Formula, Theory, net change in energy since the start [eV]
"Si: silicon with 5 H added, structure a04b64", PBEsol, 0.21
"HfO2: polar orthorhombic HfO2 with 1 N, 1 Ti and 1 H added, and 1 Hf and 2 O removed, in charge state +2, structure fb1b4d", PBEsol, -0.62